First-principles data

Zr-Pd-Ag-Sn compound ZrPdAgSn (F-43m, No. 216) | DFT-PBEsol | calculated bandgap 0.00 eV
Hf2S4Se4TiZr (P1, No. 1) | r2SCAN+rVV10 | calculated bandgap 0.50 eV
scandium hafnium tin carbide (Sc2HfSnC) (P4/mmm, No. 123) | DFT-HSE06 | calculated bandgap 0.00 eV
zirconium niobium carbide (ZrNb3C3) (R3m, No. 160), at a pressure of 4.5 GPa | HSE03 | calculated bandgap 0.00 eV
MgSnTe2 (R-3m), at 1 GPa | DFT-HSE06 | calculated bandgap 0.00 eV
rock-salt BaO (Fm-3m, No. 225) | optB88-vdW | calculated bandgap 2.11 eV [experiment: band gap = 4.2 eV (single crystal)]
HgCdSe2 (Cm) | r2SCAN+D3(BJ)+SOC (remark: doubtful: the gap is so narrow that the bands may be crossed or inverted) | calculated bandgap 0.09 eV
Nd-Ir-Pt compound Nd2Ir3Pt (R-3m, No. 166) | PBEsol+SOC | calculated bandgap 0.00 eV